Calculated properties

| Crystal | Symmetry | Theory | Average volume per atom [Å³/atom] |
|---|---|---|---|
| trigonal ScAl₂N₃ | P3m1, No. 156 | DFT (PBEsol) | 11.7 |